Q: What does LAK ΔSCF on r2SCAN geometries give for an O atom (neighbours Ga at 1.87 Å (which has 5 O), In at 2.06 Å (5 O), In at 2.22 Å (5 O); 2.8 Å from the defect) at an O vacancy holding two H (charge 0; as two H on metals; the missing O was bonded to 1 In and 2 Ga; nearest metals Ga at 1.6 Å, In at 2.2 Å, Ga at 2.5 Å, Zn at 2.9 Å and Ga at 3.6 Å) in low-density a-InGaZnO4 (ρ = 5.53 g/cm³) (remark: not checked against measurements; a learned potential made the glass)?
A: The O 1s XPS binding energy shift vs. the mean over O atoms in the defect-free film is -0.46 eV.

Q: What does HSE06 ΔSCF on r2SCAN geometries give for an O atom (neighbours Ga at 1.84 Å (which has 4 O), Zn at 2.01 Å (3 O), Zn at 2.10 Å (4 O), In at 2.21 Å (6 O); 3.74 Å from the defect) at an O vacancy (charge +2; the missing O was bonded to 3 In and 1 Zn; nearest metals In at 2.1 Å, In at 2.2 Å, Zn at 2.4 Å, In at 2.8 Å and Zn at 3.5 Å) in a-In–Ga–Zn–O with cation ratio In:Ga:Zn = 1:1:2 (remark: not checked against measurements; a learned potential made the glass; includes a lasting rearrangement of the glass; without the cell's charged background, about 0.2 eV higher per unit of positive charge)?
A: The O 1s XPS binding energy shift vs. the mean over O atoms in the defect-free film is -0.03 eV.